formula  case  method  quadrupole coupling constant C_Q(²⁷Al) [MHz]  net spin within the atom's Voronoi cell [electrons]
AlN  (Zn_Al–Va_N) defect complex, charge +1, spin 1/2, about Cs symmetry, nucleus: Al with 3 N at 1.84 to 1.85 Å, with the most spin, mean of 2 alike  PBEsol on HSE06 geometries  21.5  0.206